Computed values

| formula | space group | method | isochoric specific heat at 298 K [J/(g K)] |
|---|---|---|---|
| monazite-type lanthanum chromate(V) | - | r2SCAN+U | 0.447 |
| tetragonal Ga₂GeTe | I-42d | r2SCAN+rVV10 | 0.278 |
| triclinic Ba₂CrN₃ | P-1 | DFT-r2SCAN | 0.322 |
| monoclinic ordered CdSiAs₁.₅P₀.₅ | C2 | DFT-r2SCAN | 0.333 |
| trigonal MgInGaF₆ | P312 | DFT-r2SCAN | 0.586 |
| orthorhombic Ba₂BiVO₆ | Cmc2₁ | DFT-r2SCAN | 0.321 |
| AlSiP | R3m | DFT-r2SCAN | 0.706 |
| ferroelectric orthorhombic zirconium oxide | - | DFT-r2SCAN | 0.458 |
| rhombohedral AlRhF₆ | R-3 | DFT-r2SCAN | 0.626 |
| orthorhombic lithium magnesium germanate (Li₂MgGeO₄) | Pmn2₁ | DFT-r2SCAN | 0.801 |
| monoclinic ordered CuGaTe₁.₅S₀.₅ | C2 | r2SCAN+rVV10 | 0.277 |
| orthorhombic Zn₂NI | Pnma | DFT-r2SCAN | 0.313 |
| orthorhombic LuTiO₃ | Pnma | r2SCAN+U | 0.362 |
| PdAlCr4S8 | I-4m2 | DFT-r2SCAN | 0.509 |
| orthorhombic SrMgH₄ | Cmc2₁ | DFT-r2SCAN | 0.651 |
| monoclinic Zn₂NiV₃O₈ | C2 | r2SCAN+U | 0.565 |